Computed values

PbCd₃S₄ [Cm, No. 8], (0 1 0) surface plane, 8.4 Å thick
functional: DFT (LDA)
IP: 5.39 eV

BaSrBiCl [Cm, No. 8]
functional: HISS
average volume per atom: 38.6 Å³/atom

FeWO4Cl [P4/nmm]
functional: r2SCAN+rVV10
remark: not the ground state
calculated largest spacing between adjacent energy levels near the Fermi level: 1.578 eV
calculated HOMO-LUMO energy gap ΔEHL: 1.578 eV

Y₆C₂N [C2/m, No. 12], neutral C vacancy (V_C), 36-atom supercell, referenced to the pure elements
functional: DFT (LDA)
remark: doubtful: it includes the strain energy of another functional's geometry
energy of formation: 1.46 eV

Sr₄PbSe₅ [I4/m, No. 87], (1 0 0) surface plane, 19.6 Å thick
functional: PBEsol+D3
IP: 4.14 eV

ZrPtSi [P6̄2m, No. 189]
functional: DFT-PBEsol
bulk modulus B0: 197 GPa

Ba3BiO [R-3m]
functional: hybrid DFT (HSE06)
density of states within about 0.4 eV of the Fermi energy: 0.488 states/eV per atom

Ti₈C₄O₃ [C2/m, No. 12], Ge at the C position (Ge_C) (site 3 of 3), 1/8 substitution
functional: PET-MAD-S 1.6 (machine-learned potential)
energy of substitution: 3.96 eV

Pb₃Sn₂SeTe₄ [I4/mmm, No. 139], (1 0 0) surface plane, 8.9 Å thick
functional: DFT-PBEsol
E_vac − E_CBM: 4.11 eV

CsPdBr₃ [C2/c, No. 15]
functional: DFT (r2SCAN)
cell length a: 7.639 Å
unit cell dimension b: 12.39 Å
lattice constant c: 7.493 Å
density ρ: 4.499 g/cm^3
mean distance to the closest neighbouring atom: 2.711 Å
lattice parameter β (conventional cell): 94.28 deg

FeIr₃Rh₁₂ [P4/mmm, No. 123]
functional: DFT (r2SCAN)
cell length a: 3.803 Å
lattice constant c: 15.21 Å

YFe2BSi [I4mm], (100) surface, 7.4 Å film
functional: hybrid DFT (HSE06)
remark: doubtful: it includes the strain energy of another functional's geometry
surface energy γ: 1.87 J/m2

monoclinic HfO₂ [P2₁/c, No. 14], (1 1 0) surface plane, 3.6 Å thick
functional: TM
remark: doubtful: it includes the strain energy of another functional's geometry
surface energy γ: 1.38 J/m2

CuZn₂Al [I4/mmm, No. 139], (1 0 0) surface plane, 5.6 Å thick
functional: DFT-PBEsol
surface energy γ: 1.24 J/m2

Pb₂SSe [Cmmm, No. 65], Sn at the Pb position (Sn_Pb) (next to 2 S and 4 Se), dopant: Sn, 12.5%
functional: DFT-PBEsol
calculated HOMO-LUMO energy gap ΔEHL: 0.000 eV

TiMo3S7Te [P3m1], neutral O interstitial, 36-atom cell
functional: rVV10
total spin magnetic moment of the cell: 0.000 Bohr magnetons
largest atomic spin magnetic moment: 0.000 Bohr magnetons

TeSe2, Ga substituting for Te in a sheet, 1 in 16
functional: DFT (r2SCAN)
work function φ: 5.76 eV

AlSnS2 [R-3m]
functional: HSE03
density of states within about 0.4 eV of the Fermi energy: 0.153 states/eV per atom

Cd₆HgSe₃Te₄ [Imm2, No. 44], S at the Te position (S_Te) (site 1 of 4), 1/8 substitution
functional: DFT (LDA)
calculated HOMO-LUMO energy gap ΔEHL: 0.088 eV

Mg₃Zn₅O₈ [R3m, No. 160], neutral O vacancy (V_O) (site 3 of 8), 48-atom host supercell
functional: vdW-DF3-opt2
calculated HOMO-LUMO energy gap ΔEHL: 0.000 eV

ScNbPd₁₄ [P4/mmm, No. 123], Pt at the Pd position (Pt_Pd) (site 2 of 5), 1/28 substitution
functional: PET-OMat-S (machine-learned potential)
energy of substitution: 0.00 eV

Cu2SnCl6 [R-3], sheet, 1 layer
functional: r2SCAN+D3(BJ)
E_vac − E_CBM: 4.97 eV

Rb₂NaMnH₆ [P3̄m1, No. 164]
functional: HISS
remark: doubtful: the result may have an error that comes from the set-up or the analysis
largest atomic spin magnetic moment: 1.765 Bohr magnetons

KGaPo₂ [I4/mcm, No. 140], (1 0 1) surface plane, 8.2 Å thick
functional: DFT-PBEsol
E_vac − E_CBM: 3.42 eV